Simulation summary

Compound, System, Functional, Remark, (+1/0) charge transition level above the VBM of In0.5Ga0.5As [eV], Trap level (+1/0) below EC of In0.5Ga0.5As [eV], "E(+1/0) − EV, with EV of amorphous Al2O3 [eV]", (+1/0) charge transition level below the CBM of amorphous Al2O3 [eV], (+1/-3) charge transition level above the VBM of In0.5Ga0.5As [eV], Trap level (+1/-3) below EC of In0.5Ga0.5As [eV]
a Ga vacancy near the interface of Al2O3 on As-terminated In0.5Ga0.5As(001), "8.4 Å into the In0.5Ga0.5As from interface 2, the lower As-terminated (001) face of In0.5Ga0.5As against Al2O3, at a site bonded to 4 As", DFT-HSE06, one site in one model; one charge is only metastable; the defect moves or rebonds away from this site; not converged with the cell's size; this method missed its lab check, 1.01, -0.49, 4.60, 0.84, 0.59, -0.07